PET-OMat-S (machine-learned potential) gives Mg3TeS2 (#36) a G_VRH of 16.43 GPa, a Young's modulus (Voigt–Reuss–Hill average) of 44.12 GPa, a frequency of the highest optical mode at Γ in the computed cell of 327.8 1/cm, a formation energy referenced to the P63mc phases of MgTe and MgS of 17.72 meV per atom, a Hill-averaged Poisson ratio of 0.343 and a speed of sound (longitudinal, polycrystalline) of 4.965 km/s.

In experiments on CuBiS2 (Pnma), the band gap is 1.65 eV (approximate value). HISS gives emplectite (CuBiS2) a theoretical smallest direct gap of 1.775 eV.

GLLB-SC predicts that ZrSi3C4 (#38) has a theoretical bandgap energy of 1.96 eV.

DFT-r2SCAN predicts that Ta2NbRu6Pt3 (#12) has a volume of 14.8 Å³/atom.